Q: What does r2SCAN give for ordered Sr0.5Ca0.5S [R-3m]?
A: The computed energy gap is 2.83 eV.

Task: estimate the HSE06 result for In1 O48 Ru1 Sn16 Zr6 [P-31m].
Answer: computed energy gap 2.42 eV

Task: estimate the r2SCAN result for GaZr4Si2Te4 [P2/m] (no spin).
Answer: computed energy gap 0.00 eV

Task: estimate the HSE06 result for CsLaMgTe3 [Cmcm].
Answer: computed energy gap 2.60 eV

Q: What does HSE06 give for Bi1 Cl1 Hg1 O2 [P2_1/m]?
A: The computed energy gap is 3.10 eV.

Task: estimate the HSE06 result for W9TeO30 [P21].
Answer: computed energy gap 2.76 eV

Q: What does r2SCAN+rVV10 give for CsLaO2 [R-3m]?
A: The computed energy gap is 2.96 eV.

Task: estimate the LDA result for B2 C1 Ti1 V1 [R-3m].
Answer: computed energy gap 0.00 eV